Computed values

YLuAu6 (space group Pmm2, orthorhombic), +1.5% strain along [001], no Poisson relaxation | DFT-HSE06 | calculated Eg 0.00 eV
C8H6F4 (space group P-1, triclinic) | rVV10 (remark: doubtful) | hole effective mass mh* harmonically averaged over directions 5.809 m_0
Cu2SiSe3 (space group Cc) | AM05 | calculated lowest direct bandgap 0.375 eV
V6NO (space group R-3, rhombohedral) | DFT-PBEsol | volume per atom 11.1 A^3/atom
Ru2NiSi2 (space group I4mm, tetragonal) | DFT-PBEsol | ΔHf -0.52 eV per atom
Hf2Co3Ge (space group P63/mmc) | HISS | D(E) averaged from about 0.4 eV below to about 0.4 eV above EF 0.449 states/eV per atom
UPSe (space group P4/nmm), +1.6% uniaxial strain along [001] | DFT-HSE06 | calculated Eg 0.00 eV
C12H10Cl2CdN2O4 (space group P-1, triclinic) | SevenNet-0+D3(BJ) (machine-learned potential) | volume per atom 11.4 A^3/atom